Computed values

Calculations on aqueous-phase ligand substitution ([Cu(H2O)4]⁺ + C3H10N2 → [Cu(C3H10N2)(H2O)]⁺ + 3 H2O) (ligand, in any protonation state: 1,3-diaminopropane) with r²SCAN-D4/SMD//B3LYP-D4 with 12 explicit outer waters (remark: the same calculation in ωB97M-V/SMD missed its lab check; the method's mean absolute error on like measurements is 1.9 log units) yield a log K for binding at 25 °C of 8.2.
With transition-state theory on r²SCAN+rVV10, we obtain for bis(cyclopentadienyl)dimethylhafnium adsorbed on a full inhibitor layer of butanethiol (bound by BuSH + OH* → C4H9S* + H2O; 3.3 per nm²), less one molecule per cell, on amorphous HfO2 with 6.7 OH per nm² (1.19 nm² cell, gas at 10 Pa) (remark: not checked against measurements; one patch of a glass that a learned potential made; with estimated vibrations) a log10 of the equilibrium site occupancy (fraction of sites) by the intact molecule at 250 °C, neglecting reactions of -7.0.
With r²SCAN+rVV10//rev-vdW-DF2, we obtain for *CH3C(O)CHCCHC + *O → *CH2C(O)CHCCHC + *OH on Ru(0001) (remark: the same calculation in rev-vdW-DF2 missed its lab check; the barrier may be too low, as DFT didn't follow the whole path) a barrier height from the separately adsorbed reactants of 1.69 eV.
With hybrid DFT (HSE06), we obtain for a defect pair of an interstitial N atom and an interstitial O atom in 4H-SiC (most stable geometry for each charge state) (remark: not checked against measurements) a ΔE^f (q = +1, EF = Ev, hydrostatic, ΔV/V0 = -1.5%) of 384 meV, a ΔE^f (q = +1, EF = Ev, hydrostatic, ΔV/V0 = +1.5%) of -372 meV, an E_form(ε_biax = -2%) − E_form(ε_biax = 0), (001) plane, q = +1, EF = EV of 567 meV, an E_form(ε_biax = +2%) − E_form(ε_biax = 0), (001) plane, q = +1, EF = EV of -371 meV, a ΔE_form (-1% strain, uniaxial stress ∥ [100], q = +1, EF at VBM, most stable orientation) of 73 meV and a ΔE_form (+1% strain, uniaxial stress ∥ [100], q = +1, EF at VBM, most stable orientation) of -103 meV.
Calculations on gaseous SeO(OH) (name: hydroxooxoselenium) with ωB97X-D3(BJ) yield a zero-point energy of 0.436 eV.
With rev-vdW-DF2, we obtain for the band of the O-H stretch of weakly hydrogen-bonded OH bonded to two Al and Hf (2 modes per cell) at the reacting site after the step O-H* + O-HfCl3* → (O)2HfCl2* + HCl (earlier: HfCl4 binds at O-H and loses Cl as HCl) on hydroxylated α-Al2O3(0001), with 15.3 bridging OH per nm² (1.4 nm² cell) (remark: not checked against measurements; the product may have lower forms) an IR intensity per cell with the field normal to the surface of 41 km/mol.
Calculations on one Cl atom replacing one O atom in amorphous Ga-Zn oxide (Ga:Zn atomic ratio 1:1) (on a host O site, original nearest neighbours Ga (1.84 Å), Ga (1.89 Å) and Zn (1.91 Å)) with HSE06 (relaxed in HSE06) (remark: a learned potential made the glass; not checked against measurements; one site in one model) yield an energy change on filling the oxygen vacancy from ½Cl2 (charge 0 before and +1 after, Fermi level at the conduction band edge, negative if favourable) of -1.16 eV and an energy change on filling the oxygen vacancy from ½Cl2 (charge +2 before and +1 after, Fermi level at the conduction band edge, negative if favourable) of -2.63 eV.
With rev-vdW-DF2, we obtain for HiPr-amd adsorbed on Co(0001) (HiPr-amd: N,N'-diisopropylacetamidine) (remark: this method missed its lab check on binding energies) an adsorption Gibbs free energy ΔG_ads(T, p) at T = 200 °C and p = 10 Pa, harmonic approximation of 0.11 eV, an adsorption Gibbs free energy ΔG_ads(T, p) at T = 300 °C and p = 10 Pa, harmonic approximation of 0.44 eV and an adsorption Gibbs free energy ΔG_ads(T, p) at T = 400 °C and p = 10 Pa, harmonic approximation of 0.78 eV.
Calculations on the gas-phase dissociative electron attachment e⁻ + ZrCp(NH2)3 → Zr(NH2)3⁻ + Cp with r²SCAN-D4//ωB97X-D3(BJ) (remark: not checked against measurements) yield a thermodynamic threshold energy at 0 K of 3.89 eV.
Calculations on a superlattice of alternating rutile TiO2 and HfO2 layers in the (110) orientation (1 and 3 cation planes in turn, stress-free, space group Pm, the ideal rutile cell's axes a ≤ b, single domain at 0 K and fixed strain) with DFT (LDA) (remark: the same calculation in r2SCAN+rVV10 missed its lab check; the cell is polar, so this may be a frozen ferroelectric's response; undoped rutile TiO2 comes out much too soft) yield an average static permittivity ⟨εs⟩ of 35.1, an out-of-plane static relative permittivity of 31.3, an εa(0) of 30.4, a static relative permittivity along the b axis of 30.4 and an εc(0) of 44.5.
Calculations on the elementary step Al(CH3)2* → Al(CH3)* + CH3* on Al3Sc(111) with mixed Al/Sc termination with harmonic transition-state theory on optB88-vdW//rev-vdW-DF2 (remark: the same calculation in rev-vdW-DF2 missed its lab check on barriers) yield a 200 °C forward rate constant, log10(k/s⁻¹) of 3.3, a 300 °C forward rate constant, log10(k/s⁻¹) of 4.9, a 400 °C forward rate constant, log10(k/s⁻¹) of 6.0 and a 300 °C reverse rate constant per site at unit coverages, log10(k/s⁻¹) of 5.5.
With r²SCAN+rVV10, we obtain for hexafluorobutadiene adsorbed on bare rutile SnO2(110) (molecular adsorption, coverage 0.78 nm⁻²) (remark: electrons probably enter the slab's conduction band, so it's sensitive to the cell and method; a lower structure may have been missed) a change in nonlocal dispersion energy on adsorption of -0.50 eV.
With ωB97X-D3(BJ), we obtain for gaseous Sb(vinyl)3⁺ (doublet, rearranged, cation of: trivinylantimony) a Sb Hirshfeld charge of 0.50 e and a Hirshfeld spin population ρ_spin(Sb) of 0.52.
Calculations on a pair of neutral Na and Tc atoms in vacuum (lowest state found, head-on (180° c.m. scattering), c.m. energies) with scalar-relativistic CCSD(T) (remark: not checked against measurements) yield a distance of closest approach r0 at E = 10 eV of 1.528 angstrom, a distance of closest approach r0 at E = 30 eV of 1.253 angstrom, a distance of closest approach r0 at E = 100 eV of 0.956 angstrom, a distance of closest approach r0 at E = 1000 eV of 0.4908 angstrom and a distance of closest approach r0 at E = 3000 eV of 0.322 angstrom.
Calculations on the gas-phase dissociative ionization e⁻ + Si(NH2)2 → Si(NH2) + NH2⁺ + 2 e⁻ with ωB97M-V//ωB97X-D3(BJ) (remark: not checked against measurements) yield a thermodynamic threshold energy at 0 K of 15.45 eV.
Calculations on the aqueous half-reaction [MoO(OH)(H2O)4]²⁺ + H⁺ + e⁻ ⇌ [MoO(H2O)5]²⁺ with ωB97M-V/SMD//B3LYP-D4 with 12 explicit outer waters (remark: the method's mean absolute error on like measurements is 0.19 V; a structure keeps a stray imaginary mode) yield a standard reduction potential E° versus the standard hydrogen electrode of 0.18 V.